bare NiSi (010) substrate (Pnma axes, b < a, c), Cl atom (bonded to W) of intact adsorbed WCl5, coverage 0.89 per nm²
functional: r²SCAN on r²SCAN+rVV10 geometries
remark: the thin slab distorts; the surface is metastable, as it has a lower form; at best metastable, as a reacted form is lower; a charge-transfer final state, so the main line may lie higher
Q<sub>Bader</sub> of Cl (final state, incl. core-hole charge): 0.02 e
number of electrons gained by the adsorbate on core-hole formation from Bader analysis, which overestimates the charge transfer: 0.87

hexagonal BN, complex formed by silicon substituting for boron and the hydrogen interstitial, at the measured lattice, charge +1, spin 1/2, about Cs symmetry, nucleus: B with 3 N at 1.42 to 1.47 Å, 2.65 Å from the atom with the most spin, mean of 2 alike
functional: r²SCAN on HSE06 geometries
remark: this charge is never the stable one; in a test radical the isotropic part was over 25% off the all-electron value
a<sub>iso</sub>(¹¹B): -0.71 MHz
b(¹¹B) (A∥ = a + 2b): 0.65 MHz

α-cristobalite SiO<sub>2</sub>(101) surface with 4.9 single silanol groups per nm², band of the Si-O stretch of O bonded to Hf and Si (one mode per cell) at the reacting site after the step O-H* + HfCp2Me2 → O-Hf(C5H5)2Me* + CH4, 1.6 nm² cell
functional: r²SCAN+rVV10
remark: such values missed their lab check in r2SCAN+rVV10; the product may have lower forms
harmonic frequency: 1045 cm-1
harmonic wavenumber ν̃ of the deuterated analogue (D instead of H): 1041 cm-1

gallium aluminum phosphide (GaAl<sub>3</sub>P<sub>4</sub>) (P-43m), vanadium substituting for gallium, an ordered alloy
functional: DFT-HSE06
d<sub>NN</sub>(V–P) at q = -1: 2.43 Å
off-center displacement of V (charge state -1): 0.10 Å

the transition state of the gas-phase abstraction WH2Cp2 + Br → WHCp2 + HBr, doublet path
functional: ωB97X-D3(BJ)
length of the breaking W–H bond: 1.86 Å
Mayer bond order (MBO) of the W–H bond being broken: 0.49
length of the forming Br–H bond: 1.87 Å
Mayer bond order (MBO) of the Br–H bond being formed: 0.38

amorphous InGaZnO<sub>4</sub> with a surface OH density of 6.9 nm⁻², band of the Si-O stretch of O bonded to Ga and Si (one mode per cell) at the reacting site before the step O-SiH2(NEt2)* + H2O → O-SiH2(OH)* + HNEt2 (earlier: SiH2(NEt2)2 binds at O-H and loses NEt2 as HNEt2), 1.2 nm² cell
functional: rev-vdW-DF2
remark: such values missed their lab check in r2SCAN+rVV10; one small patch, and a learned potential made the glass
harmonic frequency: 936 cm-1

Ta diffusion along the coincidence interface of Ru(0001) with Si-terminated 3C-SiC(111), matched at 4:3 surface cells, rotated by 30°, SiC strained by 1.4% and 1.4%
functional: DFT-r2SCAN
remark: this method missed its lab check; an idealized interface
solute segregation energy from the preferred site in bulk ruthenium (negative for binding): -0.90 eV

niobium nitride (Nb<sub>2</sub>N) (P-31m), Mg impurity, rich limits set by the pure elements or spontaneous vacancies, ignoring other compounds
functional: optB86b-vdW on r²SCAN geometries
remark: not checked against measurements
equilibrium E<sub>a</sub> for interstitial diffusion from the ground-state site, Nb-rich: 6.55 eV
equilibrium E<sub>a</sub> for interstitial diffusion from the ground-state site, N-rich: 8.13 eV

monoclinic HfO<sub>2</sub>, complex formed by silicon substituting for hafnium and silicon substituting for hafnium, net spin 0 μB at charge -2 and 1 μB at charge -3, in a metastable form at charge -2
functional: DD-r²SCAN
remark: a lower electronic state was found; one charge is never the lowest (negative U); the pair isn't bound at some charges; one vibration describes it poorly; from an extrapolated curve; such values missed their lab check
Huang-Rhys parameter for charge state -3, from the relaxed geometry of charge state -2: 89

gas-phase dissociative electron attachment e⁻ + P(NH2)(NHtBu)2 → P(NHtBu)2⁻ + NH2
functional: B2GP-PLYP-D3(BJ)//ωB97X-D3(BJ)
remark: not checked against measurements
thermodynamic energy threshold E<sub>thr</sub> at 0 K: 2.79 eV

the reaction Al(Me-amd)(C2H5)2* → Al(C2H5)2* + Me-amd* on Al/Ru-terminated RuAl(110), Me-amd: N,N'-dimethylacetamidinate
functional: rev-vdW-DF2
remark: this method puts whole depositions too far uphill
reaction energy at infinite separation of the adsorbed species: -0.04 eV

F on O's site in amorphous In-Ga oxide (In:Ga = 3:1), mean over sites
functional: DD-PBE0
remark: a learned potential made the glass; not checked against measurements; a lower hop is often missed; one hop doesn't show how mobile it is
minimum F jump barrier, charge state +1: 1.74 eV

a-GaZnO (Ga:Zn = 1:5), O atom (bonded to 1 Ga and 3 Zn; 2.70 Å from the defect) at interstitial H (charge -1; as a hydroxyl; nearest metals Zn at 2.4 Å, Zn at 2.5 Å, Zn at 2.5 Å, Zn at 2.6 Å and Ga at 2.8 Å)
functional: LAK on r²SCAN geometries
remark: such values missed their lab check; a learned potential made the glass; metals trap two of the electrons, and in HSE06 such forms are almost never as stable as charge +1; includes a lasting rearrangement of the glass
nuclear quadrupole coupling constant C_Q of ¹⁷O: 3.09 MHz

gas-phase dissociation V(NtBu)F3⁺ → VF3 + NtBu⁺ (rearranged)
functional: ωB97M-V//ωB97X-D3(BJ)
remark: not checked against measurements; the double hybrid and the other functionals disagree; spin-contaminated; the ion is at best metastable
D(0 K): -0.59 eV

H-capped Si<sub>0.5</sub>Ge<sub>0.5</sub>(100)-(2×1) surface (one H per dimer atom) to which 0.8 O per nm² have been added, recoil ejection of SiHO from the surface, kick along the outward normal to the group SiHO as a whole with ligands that it shared with its neighbours, which has 1 Si-Si, 1 Si-Ge and 1 O-Si bonds to the surface and whose Si lies 1.38 Å below the highest atom, 1.22 nm² cell at 0 K
functional: DFT-r2SCAN
remark: Bader's method divides the host's own bonds unreliably
atoms-in-molecules (AIM) charge on the kicked Si before the impulse: 1.55 e
mean Bader charge ⟨q_Ge⟩ of its bonding partners before the recoil: 0.07 e
mean Bader charge ⟨q_Si⟩ of its bonding partners before the recoil: 0.63 e

wurtzite GaN (P6<sub>3</sub>mc), complex formed by arsenic substituting for nitrogen and iron substituting for gallium, charge +2, spin 5/2, about Cs symmetry, nucleus: N with 1 Fe at 1.91 Å and 3 Ga at 1.95 to 1.99 Å, 1.91 Å from the atom with the most spin, mean of 2 alike
functional: DFT-HSE06
remark: a state with opposed spins is lower; not HSE06's ground state
a<sub>iso</sub>(¹⁴N): 3.38 MHz
axial part b of the ¹⁴N hyperfine interaction (A∥ = a<sub>iso</sub> + 2b): 0.55 MHz
e²Qq/h (¹⁴N): 0.64 MHz
asymmetry parameter η: 0.35
atomic spin population (Voronoi partitioning): 0.162 electrons
PAW-sphere s spin population of the atom: 0.007 electrons